{"compound": "SiO2 (amorphous, surface OH: 4.1 nm⁻²)", "system": "band of the bend of CH bonded to two C and Hf (mixed with the C-C stretch of CH bonded to two C and Hf; the 2nd highest in wavenumber of 5 such; 2 modes per cell) at the reacting site before the step O-H* + O-Hf(C5H5)(NMe2)2* → (O)2Hf(C5H5)(NMe2)* + HNMe2 (earlier: HfCp(NMe2)3 binds at O-H and loses NMe2 as HNMe2), 1.5 nm² surface cell", "method": "rev-vdW-DF2", "remark": "not checked against measurements; one small patch, and a learned potential made the glass", "infrared intensity (per cell, field normal to the surface) [km/mol]": 1.5}
{"compound": "Si(100)-(2×1):H with H–Si–Si–H dimers", "system": "C atom (in C2H6N; bonded to 3 H and N; one of 2 alike) of reacted Sn(NMe2)4 (split into C6H18N3Sn (on Si) and C2H6N (on Si)), 0.85 nm⁻² coverage", "method": "PBEsol ΔSCF on r²SCAN+rVV10 geometries", "remark": "not checked against measurements; other products may be lower", "core-level C 1s binding-energy shift (relative to C bonded to 3 H and N in gaseous Sn(NMe2)4) [eV]": -1.23}
{"compound": "adsorbate-free Ru (0001) facet", "system": "C atom (bonded to 2 H and 2 C; one of 2 alike) of intact adsorbed trimethyl(pyrrolidino)silane, 0.99 nm⁻² coverage", "method": "RPBE ΔSCF on r²SCAN+rVV10 geometries", "remark": "not checked against measurements; the hole is probably overscreened in this small cell", "core-level C 1s binding-energy shift (relative to C bonded to 2 H and 2 C in gaseous SiMe3(NC4H8), after adding the adsorbate-free surface's work function) [eV]": -0.17}
{"compound": "interstitial H in amorphous InGaZnO4 (cooled at 3 K/ps)", "system": "mean over O sites bonded to 1 In + 1 Ga + 2 Zn", "method": "r2SCAN", "remark": "a learned potential made the glass; not checked against measurements", "energy relative to the average O site (charge +1) [eV]": 0.12}
{"compound": "reaction CuCl* → Cu* + Cl* on Al-terminated θ-CuAl2(001) precovered with 4.1 CH3 per nm²", "system": "supercell area of 1.46 nm²", "method": "harmonic transition-state theory on RPBE//rev-vdW-DF2", "remark": "the surface itself rearranges; no saddle, as the path falls straight to the products", "log10 of the reaction probability per collision from the gas (300 °C, if the layer doesn't block it)": 0.0}
{"compound": "missing O atom near the interface of an Al2O3 film on Al0.25Ga0.75N(0001)", "system": "Al2O3/Al0.25Ga0.75N interface #1 (Ga-polar, (0001)), 4.8 Å on the amorphous Al2O3 side, bonded to 3 Al", "method": "HSE06", "remark": "one site in one model; this method missed its lab check; includes rebonding", "vertical level above valence band of Al0.25Ga0.75N (charge +1 to 0) [eV]": 4.08, "relaxation energy after the vertical transition (charge +1 to 0) [eV]": 1.57, "vertical level above valence band of Al0.25Ga0.75N (charge 0 to +1) [eV]": 0.65, "relaxation energy after the vertical transition (charge 0 to +1) [eV]": 1.86, "mass-weighted displacement ΔQ between the charge states (+1/0) [amu^½ Å]": 5.8}
{"compound": "substitutional Ni at a lattice site 2.2 Å below the stepped Rh(211) surface", "method": "rev-vdW-DF2", "height of Ni above the clean surface's top atoms [Å]": -2.29, "displacement of Ni from the lattice site [Å]": 0.05, "distance from Ni to the nearest Rh [Å]": 2.59, "Bader charge of Ni [e]": 0.20, "largest displacement of a host atom [Å]": 0.07}
{"compound": "W impurity in a Σ3(110) twist boundary of BCC Mo", "system": "substitutional at Mo site, 1.19 solute atoms/nm²", "method": "LAK + Landauer transport", "remark": "the same calculation in r2SCAN missed its lab check on pure metals' clean boundaries; the solute hardly binds there; the solute's site lies off the boundary plane; may not be converged", "specific resistance added to the clean boundary's [fΩ m²]": 0.012, "specific resistance [fΩ m²]": 0.804, "mean electron reflection probability [%]": 47.2, "Landauer conductance per area [×10¹⁵ S/m²]": 0.5873}
{"compound": "dissociation of adsorbed HF into F* and H* on Ir(211) at a F precoverage of 14.6 nm⁻²", "system": "supercell area of 1.09 nm²", "method": "r²SCAN+rVV10//rev-vdW-DF2", "remark": "the same calculation in rev-vdW-DF2 missed its lab check on clean surfaces' barriers; the layer has a lower arrangement that the search missed; the layer rearranges into a higher form than its reference, and a lower one may exist; only an estimate, as no saddle converged", "energy of the transition state relative to the gas-phase reactant [eV]": 0.97, "energy of the transition state less that on the clean surface, both relative to the gas [eV]": 1.04}
{"compound": "3C-SiC", "space_group": "F-43m", "system": "interstitial F, charge +1", "method": "PBEsol", "remark": "from a small supercell, whose images affect the defect strongly", "distance from F to C (the nearest C) [Å]": 1.51, "distance from F to Si (the nearest Si) [Å]": 1.66, "distance from F to C (the 2nd nearest C) [Å]": 2.28, "distance from F to Si (the 2nd to 3rd nearest Si) [Å]": 2.37}
{"compound": "TiN (titanium nitride)", "space_group": "Fm-3m", "system": "pure shear stress on the (110) plane in the [001] direction", "method": "r2SCAN", "volume change (at 21% shear strain) [%]": 0.1, "volume change (at 24.5% shear strain) [%]": 0.2, "volume change (at 28% shear strain) [%]": 0.4}
{"compound": "H-containing amorphous SiBCN (8 at.% H, simulated as Si28B24N54C8H10)", "system": "reaction Si-C + H2 → Si-H + H-C of one molecule with one Si-C bond, scission of a representative 1.9 Å bond, with 3 N and 1 C around the attacked silicon and 2 B and 2 Si around the leaving carbon, whose other bonds lie 99°, 107° and 119° from it", "method": "r²SCAN+rVV10", "remark": "this method missed its lab check on reaction energies; the glass is a bond-switching model; this glass's gap and easiest reactions may be those of defects", "free energy of reaction (each gas at 1 bar, 25 °C) [eV]": 1.24, "free energy of reaction (each gas at 1 bar, 400 °C) [eV]": 1.75, "free energy of reaction (each gas at 1 bar, 900 °C) [eV]": 2.44}
{"compound": "α-silicon nitride", "system": "point defect Pd_{Si}, 6c site, 4-fold coordinated by nitrogen, average site–N distance 1.74 Å", "method": "r2SCAN", "distance from the Pd atom to its nearest neighbour, N (charge +2) [Å]": 1.86, "displacement of the Pd atom from the lattice site (charge +2) [Å]": 0.30, "distance from the Pd atom to its nearest neighbour, N (charge +1) [Å]": 1.87, "displacement of the Pd atom from the lattice site (charge +1) [Å]": 0.32, "distance from the Pd atom to its nearest neighbour, N (charge -3) [Å]": 2.05, "displacement of the Pd atom from the lattice site (charge -3) [Å]": 0.55}
{"compound": "gaseous RuI(CO)4", "system": "name: tetracarbonyliodoruthenium", "method": "binary-encounter-Bethe (BEB) theory on Hartree-Fock orbitals with an ωB97M-V threshold", "remark": "not checked against measurements; Hartree-Fock's electronic state may differ from DFT's", "electron-impact ionization rate coefficient (Maxwellian electrons, kT = 2 eV) [m³/s]": 8.8e-16, "electron-impact ionization rate coefficient (Maxwellian electrons, kT = 3 eV) [m³/s]": 5.5e-15, "electron-impact ionization rate coefficient (Maxwellian electrons, kT = 5 eV) [m³/s]": 2.9e-14, "electron-impact ionization rate coefficient (Maxwellian electrons, kT = 10 eV) [m³/s]": 1.3e-13}
{"compound": "amorphous HfO2 with 6.7 OH per 100 Å² of surface", "system": "imidazole adsorbed, surface cell area 1.19 nm²", "method": "HSE06-D3(BJ)//r²SCAN+rVV10", "remark": "not checked against measurements; one patch of a glass that a learned potential made", "molecular adsorption energy (negative if bound) [eV]": -1.57}
{"compound": "polar orthorhombic Hf0.5Zr0.5O2 (space group 29) with cation-site Sc at 6.25% and compensating O vacancies on 1.56% of the O sublattice", "system": "polar-phase (111) in-plane lattice, ε_∥ = 0%, this phase in its lowest-energy epitaxial orientation, single quasirandom Hf15Zr15Sc2O63 supercell", "method": "r²SCAN+rVV10", "effective coordination number of Sc": 6.2, "mean bond length of Sc [Å]": 2.136, "effective coordination number of Hf": 6.7, "mean bond length of Hf [Å]": 2.130, "effective coordination number of Zr": 6.7, "mean bond length of Zr [Å]": 2.142}